Task: estimate the rev-vdW-DF2//r2SCAN+rVV10 result for SiH3Cl adsorbed on dried amorphous SiO2, with strained, exposed Si and 1.4 free OH per nm² (1.45 nm² cell) (remark: not checked against measurements; one patch of a glass that a learned potential made; the slab has a lower form).
Answer: molecular adsorption energy (negative if bound) -0.43 eV

Q: What does PBEsol ΔSCF on r2SCAN+rVV10 geometries give for a surface Hf atom (bonded to 4 F and 4 O; 2.2 Å below the adsorbate-free surface's top heavy atom) beside intact adsorbed Mo(CO)6 on fluorinated (-111) face of monoclinic-phase HfO2 carrying 18.3 fluorine atoms per square nanometer (θ = 0.76 nm⁻²) (remark: its lab check passed, but had no case like this; the surface is metastable, as it has a lower form; its calibration, in a metal, may not carry over; a bond of the surface opens; less sure, as electrons probably drifted into a level that the hole pulls down; less sure for a transition metal in a compound)?
A: The core-level Hf 4f7/2 binding energy (from the vacuum level of the adsorbate-free surface, calibrated to one measured line) is 24.24 eV.